compound & symmetry & theory & result \\
\hline
LuAlSi2 & P-3m1 & r2SCAN & lowest optical phonon at the zone centre (negative if imaginary) 72.86 cm⁻¹ \\
LaY$_{2}$O$_{4}$I & P4/mmm, tetragonal & BEEF-vdW & volume 20 Å³/atom \\
In5Ga2N7 & R3m & SG4 & bulk modulus 144 GPa \\
Ag$_{2}$Cu$_{4}$Al & Imm2, orthorhombic & PET-OMAD-S (machine-learned potential) & lowest optical phonon at the zone centre (negative if imaginary) 68.48 cm⁻¹ \\